YScIn$_2$N$_4$ (P2/m), -1.2% biaxial strain in the (001) plane
functional: PBEsol
strain energy E$_s$: 4.857 meV/atom
average in-plane normal stress (+ tensile, − compressive): -4.968 GPa

TlCdPCl$_6$ (P312)
functional: LDA
enthalpy of formation: -0.94 eV per atom

Au6LiAgZn4 (I4/mmm)
functional: mBEEF
remark: doubtful: it includes the strain energy of another functional's geometry
enthalpy of formation: -0.30 eV per atom

CsRb3TeHI (Imm2), +1.5% shear strain between [100] and [010]
functional: PBEsol
strain energy E$_s$: 0.176 meV/atom
stress in shear: 0.092 GPa

RuNi$_2$Cu (P$\bar{6}$m2), +0.5% biaxial strain in the (11-20) plane
functional: r2SCAN
strain along the (11$\bar{2}$0) plane normal: -0.398 %

ordered Hg$_{0.25}$Zn$_{0.75}$Te (Cm)
functional: HSE06
average bond length from Te to its 4 closest atoms: 2.709 Å

La$_2$Zn$_2$GeSn (P$\bar{6}$m2)
functional: PET-OMat-S (machine-learned potential)
elastic modulus C$_{44}$: 50.09 GPa
Poisson's ratio (Voigt–Reuss–Hill average): 0.218
polycrystalline longitudinal sound velocity: 4.285 km/s
S-wave velocity of the polycrystalline material: 2.574 km/s
Debye temperature from elastic wave velocities: 289.9 K

LaCu$_2$BiO$_2$Se$_2$ (P4mm)
functional: MACE-MPA-0 (machine-learned potential)
enthalpy of formation: -1.39 eV per atom

magnesium metagermanate (C2/m)
functional: PET-MAD-S 1.6 (machine-learned potential)
G$_{VRH}$: 75.55 GPa
Hill Young's modulus E$_H$: 189.6 GPa
Poisson's ratio (Voigt–Reuss–Hill average): 0.255
polycrystalline longitudinal sound velocity: 7.188 km/s
S-wave velocity of the polycrystalline material: 4.122 km/s
Debye temperature from elastic wave velocities: 616.2 K
observed: MgGeO3 (ilmenite structure, R-3): longitudinal speed of sound = 7.97 km/s (polycrystal), transverse speed of sound = 4.21 km/s (polycrystal)

Ta2Cu2Si2AsP (P4mm)
functional: PET-OMat-S (machine-learned potential)
enthalpy of formation: -0.32 eV per atom

Cd$_3$Be$_2$S$_4$Se (R3m)
functional: PBEsol
softest optical mode frequency at q = 0 (negative if unstable): 22.92 1/cm

Rb$_2$PdF$_5$ (P4/mmm), -1.2% biaxial strain in the (100) plane
functional: SevenNet-l3i5 (machine-learned potential)
strain energy E$_s$: 1.082 meV/atom
average in-plane normal stress (+ tensile, − compressive): -0.714 GPa

Nb$_5$Cu (P4/mmm)
functional: MACE-MPA-0 (machine-learned potential)
bulk elastic modulus: 172 GPa

TiInSeS (R3m)
functional: BEEF-vdW
DOS within ~0.2 eV of E$_F$: 0.645 states/eV per atom
average band velocity magnitude at E$_F$: 3.569 10⁵ m/s

Fe$_3$PdP (Pm$\bar{3}$m)
functional: PET-OMat-S (machine-learned potential)
elastic modulus C$_{11}$: 239.4 GPa
elastic modulus C$_{12}$: 34.80 GPa
elastic modulus C$_{44}$: -18.80 GPa

LaLiSTe (R$\bar{3}$m), +0.75% biaxial strain in the (10-10) plane
functional: HSE12s
average volume per atom: 27.9 A^3/atom

Cd2Hg3Te5 (R3m), -1% biaxial strain in the (0001) plane
functional: PBEsol
softest optical mode frequency at q = 0 (negative if unstable): 16.48 1/cm

K$_4$Au$_4$Se$_2$TeS (Imm2)
functional: LDA
remark: doubtful: it relaxed to a cell whose proportions differ from the given one's by over 8%
calculated lowest direct bandgap: 2.046 eV

In$_3$AlAsSb$_3$ (P3m1)
functional: HSE06
bulk elastic modulus: 49 GPa

Ni$_3$In$_2$Ge (P6/mmm), on the lattice of Ni3In2Sn
functional: PBEsol
softest optical mode frequency at q = 0 (negative if unstable): -82.40 1/cm

Sc$_2$SnGeO$_7$ (Cm)
functional: r2SCAN
softest optical mode frequency at q = 0 (negative if unstable): 52.86 1/cm
direction-averaged optical dielectric constant: 3.635
static refractive index n(0) averaged over directions: 1.907

ZnSc$_2$ZrN$_4$ (I$\bar{4}$)
functional: r²SCAN0+SOC
calculated bandgap energy: 4.73 eV

Ag3Zn (I4/mmm)
functional: PBEsol
average volume per atom: 16.0 A^3/atom

Ga2S2Te (I41md), +1.5% biaxial strain in the (110) plane
functional: MS0
average volume per atom: 26.8 A^3/atom

CsZnTlCl$_4$ (I4mm)
functional: rMS-RPBEl
average volume per atom: 34.7 A^3/atom

CdAlAsO (Pca2$_1$)
functional: optPBE-vdW
orientationally averaged effective hole mass (harmonic average): 0.559 m0

Cu$_2$CdSiTeS$_3$ (Cm)
functional: r2SCAN
enthalpy of formation: -0.52 eV per atom

K$_3$ClBr$_2$ (P$\bar{3}$m1), at 2 GPa
functional: r²SCAN+D4
static dielectric constant κ: 4.2

Hf4N (Pm-3m), -2.25% uniaxial strain along [001]
functional: PBEsol
remark: without LO-TO splitting
highest optical phonon frequency at Γ: 566 1/cm

Pb5SSe2Te2 (R3m)
functional: PBEsol
enthalpy of formation: -0.47 eV per atom

Fe$_2$Ta$_2$Te$_5$Se (Pm)
functional: HSE06+D3(BJ)
calculated bandgap energy: 0.00 eV

V$_2$Pd (P4/nmm), at 4 GPa
functional: PBEsol
average volume per atom: 13.3 A^3/atom